Formula; Symmetry; System; Theory; Remark; Result
amorphous InGaZnO4; -; "Ga atom (bonded to 4 O; 3.81 Å from the defect) at an O vacancy holding one H (charge +1; as H on metal; the missing O was bonded to 1 In and 2 Zn; nearest metals Zn at 2.0 Å, In at 2.1 Å, Zn at 2.3 Å, Ga at 2.8 Å and Ga at 3.0 Å)"; r2SCAN; "such values missed their lab check; a learned potential made the glass"; "NQCC C_Q for Ga-71 9.7 MHz; electric field gradient asymmetry parameter 0.88"
clean (100) face of silicon with p(2×2)-ordered buckled dimers; -; "band of the antisymmetric C-H stretch of CH3 bonded to N (mixed with the antisymmetric C-H stretch of CH3 bonded to C; the higher in wavenumber of 2 such; 6 modes per cell) at the reacting site after the step Hf(NEtMe)4 → Hf(NEtMe)3* + NEtMe*, supercell cross-section 1.2 nm²"; r²SCAN+rVV10; the product may have lower forms; "harmonic vibrational frequency (intensity-weighted average) 3067 cm^-1; anharmonic frequency (Morse estimate) 2936 cm^-1; vibrational wavenumber in the harmonic approximation with hydrogen exchanged for deuterium 2268 cm^-1"
amorphous Ga₂O₃ (a-Ga₂O₃); -; "H atom (neighbours Ga at 1.59 Å (which has 3 O), Ga at 1.93 Å (4 O); nearest O at 2.26 and 2.42 Å) at an O vacancy holding one H (charge -1; as H on metal; the missing O was bonded to 3 Ga; nearest metals Ga at 1.3 Å, Ga at 1.8 Å, Ga at 2.5 Å, Ga at 3.0 Å and Ga at 3.1 Å)"; LAK on r²SCAN geometries; "such values missed their lab check, which had only other elements; a learned potential made the glass; metals trap two of the electrons, and in HSE06 such forms are almost never as stable as charge +1"; "C_Q(²H) 0.074 MHz; electric field gradient asymmetry parameter 0.27"
gas-phase reaction PtO2 → Pt + O2; -; -; transition-state theory on ωB97M(2)//PBE0-D3(BJ) with Lindemann falloff; "the same calculation in ωB97M-V missed its lab check on main-group rates; far from the other functionals"; log10 k (s⁻¹) at 300 °C in 100 Pa N₂ -29.6
a-InGaZnO (In:Ga:Zn = 1:3:6); -; "O atom (bonded to 1 In, 1 Ga and 1 Zn; 2.72 Å from the defect) at an O vacancy holding two H (charge 0; as two H on metals; the missing O was bonded to 1 In, 1 Ga and 1 Zn; nearest metals Ga at 2.2 Å, Zn at 2.2 Å, In at 2.3 Å, Zn at 3.3 Å and Zn at 3.5 Å)"; LAK on r²SCAN geometries; "such values missed their lab check; a learned potential made the glass"; ¹⁷O quadrupole coupling constant (C_Q) 3.78 MHz
wurtzite ZnO doped with 50% Mg on the cation sites; -; Zn₂₄Mg₂₄O₄₈ SQS (one configuration), (0001) film strained biaxially by -2%, homogeneous +P to -P or reverse switching through the layered hexagonal structure; r2SCAN; "the same calculation in r2SCAN+rVV10 missed its lab check; real films switch at far lower fields"; "forward-switching intrinsic Ec, from the steepest gradient of the energy–polarization path 32.7 MV/cm; backward intrinsic coercive field (maximum-slope estimate from the switching path) 32.8 MV/cm"
the aqueous conversion of [RuO(HO2)(O2)(OH)(H2O)] (trigonal bipyramidal, triplet, ligand bound by 2 O, protonated at O) to [RuO(O2)2(H2O)3] (octahedral, triplet, ligand bound by 2 O); -; "balanced by liquid water; ligand, in any protonation state: peroxide"; r²SCAN-D4/SMD//B3LYP-D4 with no outer waters; "not checked against measurements; a ligand is largely a radical, so the oxidation state is only formal"; change in standard Gibbs free energy at 25 °C 71.7 kJ mol⁻¹
zinc-blende silicon carbide; -; fluorine interstitial defect (Fᵢ), defect charge of +1; HSE06; "from a small supercell, whose images affect the defect strongly; rough, as an atom is too loosely held to be harmonic"; "smallest eigenvalue of the on-site force-constant matrix of F 1.6 eV/Å²; on-site force constant of F along the intermediate principal axis 6.3 eV/Å²; on-site spring constant k_max of fluorine in the direction of greatest stiffness 45.5 eV/Å²"
polar o-ZrO₂ with 12.5% of the cations replaced by Ce; -; (111) growth plane, 0% biaxial strain, disorder represented by a single quasi-random Zr₂₈Ce₄O₆₄ supercell; LDA; not checked against measurements; "a lattice parameter 5.239 Å; unit-cell parameter b 5.073 Å; lattice parameter c 5.097 Å"
gas-phase reaction Hf(NMe2)3(NC4H8) → Hf(NMe2)3 + NC4H8; -; NC4H8: pyrrolidino; a collision-limit estimate on ωB97M-V//PBE0-D3(BJ); not checked against measurements; "log10 of an upper bound on the high-pressure rate constant in s⁻¹ at 200 °C -23.8; log10 of an upper bound on the high-pressure rate constant in s⁻¹ at 300 °C -16.2; log10 of an upper bound on the high-pressure rate constant in s⁻¹ at 400 °C -10.9"
hydrolytic cleavage of the silicon–carbon bond of the low-k organosilicate model compound Si(OH)F₂-CH₃ by H₃O⁺ in aqueous acid; -; 3 additional explicit water molecules, 1 M etchant, associative mechanism; ωB97M-V/C-PCM//B3LYP-D4; "this method missed its lab check; in ωB97M-V/SMD it lies below a neighboring minimum, so is no barrier from that side; probably too high, as the hydronium must stay beside the bond"; ΔG at 25 °C from the separated reactants to the first transition state (Si–O bond formation with hydrogen transfer) 73.4 kJ mol⁻¹
amorphous ternary oxide containing gallium and zinc in a mole ratio of 5 to 1; -; "Ga atom (with a share of the trapped electrons; neighbours O at 1.86, 1.95 and 1.96 Å; H at 1.90 Å; nearest metal Ga at 2.48 Å; 1.52 Å from the defect) at an O vacancy holding one H (charge -1; as H on metal; the missing O was bonded to 3 Ga; nearest metals Ga at 1.5 Å, Ga at 1.7 Å, Ga at 2.1 Å, Ga at 3.2 Å and Ga at 3.4 Å)"; LAK on r²SCAN geometries; "such values missed their lab check; a learned potential made the glass; metals trap two of the electrons, and in HSE06 such forms are almost never as stable as charge +1; the sign means little, as η is near 1"; "NQCC C_Q for Ga-71 24.0 MHz; electric field gradient asymmetry parameter 0.93"
t-HfO₂ (110) slab in vacuum (P42/nmc, 8 cation layers); -; 2 oxygen per 26 Å² of each face exchanged for 2 fluorine apiece, indices for lattice parameters 3.6, 3.6 and 5.2 Å; r²SCAN+rVV10; "not checked against measurements; it may have no barrier to the lower form; only metastable"; "effective coordination number (ECoN) of cation layer 7 from the higher-vacuum-level surface 6.6; effective coordination number (ECoN) of cation layer 8 from the higher-vacuum-level surface 6.9"
hydroxylated α-Al2O3(0001), with 15.3 bridging OH per nm²; -; F atom (bonded to Zr) of intact adsorbed ZrF4, coverage 0.73 per nm²; PBEsol ΔSCF on r²SCAN+rVV10 geometries; its lab check passed, but had no case like this; F 1s BE (vs. E_vac of the adsorbate-free surface, one-point calibration to experiment) 687.73 eV
wurtzite aluminum nitride; P6₃mc, no. 186; gold incorporated on the aluminum sublattice (AuAl), at the chemical-potential limit giving the lowest formation energy, Δμ(Au) = 0 eV, Δμ(Al) = -2.23 eV (elemental references); r²SCAN with HSE06 band edges; not checked against measurements; "defect formation energy of the +2 charge state for EF at the valence band edge 4.70 eV; defect formation energy of the +1 charge state for EF at the valence band edge 5.00 eV; defect formation energy of the 0 charge state for EF at the valence band edge 6.42 eV; defect formation energy of the -1 charge state for EF at the valence band edge 8.62 eV; defect formation energy of the -2 charge state for EF at the valence band edge 11.59 eV; energy of defect formation with the Fermi level at the gap centre 5.82 eV"
N dopant at the O site of amorphous In-Zn-O with cation ratio In:Zn = 1:3; -; on a fourfold O site with Zn (1.92, 2.15 Å) and In (2.17, 2.43 Å) neighbors in the pristine host, Fermi energy at the conduction band edge, with respect to ½N₂ and ½O₂; DD-PBE0; "a learned potential made the glass; not checked against measurements, and a related check on crystals missed; one site in one model"; charged-state formation energy (q = +1) 5.76 eV
amorphous SiO2 with 1.4 free OH per nm²; -; ligand transfer O* + SO2Cl2 → O-SO2Cl* + Cl*, which hands Cl to a top Si atom (originally bonded to 4 O), 1.45 nm² cell; ωB97M-V//r²SCAN+rVV10 with a CCSD(T) cluster correction; "not checked against measurements; one patch of a glass that a learned potential made; the site is in a strained three-membered ring; the surface is metastable, as it has a lower form"; "adsorption energy of the reactant in the initial state, negative when bound -0.68 eV; ΔE_rxn (separated reactants → product) -1.57 eV"
cubic boron arsenide; F4̄3m, no. 216; hydrogen incorporated on the arsenic sublattice (HAs), defect charge -1, spin moment 1 μB, off-site H configuration, n_def = 1×10²⁰ cm⁻³, scattering by free carriers excluded; HSE06 (partly with r²SCAN force constants) + T-matrix and Boltzmann transport; "the same calculation in r2SCAN missed its lab check on dopants that give free carriers; leaves out scattering by the defect's spin or reorientation"; "lattice thermal conductivity κL at 300 K in the mass-only approximation for defect scattering 227 W m⁻¹ K⁻¹; κL (300 K, defect IFC perturbation only) 101 W m⁻¹ K⁻¹"
I-covered Ni₂Al₃(101̄1) surface with Al termination (atomic I adlayer); -; cell cross-section 1.21 nm^2; optB88-vdW//rev-vdW-DF2; not checked against measurements; "mean energy of formation per adsorbate from I2(g) at 5.8 per nm² -1.95 eV; mean energy of formation per adsorbate from I2(g) at 6.6 per nm² -1.81 eV; mean energy of formation per adsorbate from I2(g) at 7.4 per nm² -1.73 eV"
gaseous WOCl2; -; name: dichlorooxotungsten; binary-encounter-Bethe (BEB) theory on Hartree-Fock orbitals with an ωB97M-V threshold; "not checked against measurements; Hartree-Fock's electronic state may differ from DFT's; a ground state's spin is unsure"; "maximum total ionisation cross section by electron impact 11.1 Å²; electron energy at which the ionization cross section peaks 78 eV"
an interstitial O2 molecule in amorphous Ga-Zn oxide (Ga:Zn = 1:1); -; charge 0, as a triplet O2 molecule, with O bonded to no metal, and O bonded to Zn at 2.39 Å; r2SCAN; a learned potential made the glass; "O–O bond length 1.209 Å; highest harmonic vibrational frequency of the defect atoms (host fixed) 1559 cm^-1; average Bader charge of those O atoms -0.04 e"
isolated Sc⁰–Kr⁰ atom pair; -; pair energy minus the sum of the isolated-atom energies, lowest state found; scalar-relativistic Hartree-Fock; not checked against measurements; "two-body interaction energy at 2 Å separation 5.029 eV; two-body interaction energy at 2.2 Å separation 2.766 eV; two-body interaction energy at 2.4 Å separation 1.641 eV; two-body interaction energy at 2.6 Å separation 1.054 eV; two-body interaction energy at 2.8 Å separation 0.726 eV; two-body interaction energy at 3 Å separation 0.524 eV"
subsurface interstitial O under the Ni-terminated δ-Ni2Si(100) surface; -; axes b < a < c, the most weakly bound atom of an adsorbed layer of 9.6 O atoms/nm² (5 per cell), with the others left on the surface, most stable site up to 2.15 Å deep; r²SCAN+rVV10 on rescaled rev-vdW-DF2 geometries; "the same calculation in rev-vdW-DF2 missed its lab check on pure metals; a host atom moved far off its site; metastable, as a structure with a displaced host atom lies lower; reference state: metastable, as a structure with another adatom moved lies lower"; ΔE relative to on-surface O 0.52 eV
polar orthorhombic (Pca21) Hf0.5Zr0.5O2 with Ga on 6.25% of the cation sites and F on 3.12% of the anion sites; -; stress-free, one quasi-random Hf15Zr15Ga2O62F2 cell; r²SCAN+rVV10; -; "average Bader charge per Ga atom 2.01 e; average Bader charge per Hf atom 2.73 e; average Bader charge per Zr atom 2.69 e; average Bader charge per O atom -1.35 e; average Bader charge per F atom -0.80 e"